First-principles data

crystal; space group; system; theory; remark; calculated band gap [eV]; experimental value
ordered Ge0.75Si0.25; R-3m; (0001)-plane biaxial strain: +0.5%; HSEsol; -; 0.82; -
B4N3P; R-3m; +1.5% shear strain between [1-100] and [11-20]; HSE06@PBE; -; 3.60; -
rock-salt NaCl; Fm-3m; -; HSE06+D3(BJ); -; 6.38; band gap 9.0 eV
C3 Sc4; R-3m; -; HSE06; doubtful: the step to a band edge, which was taken from another method's bands, may not hold here; 0.86; -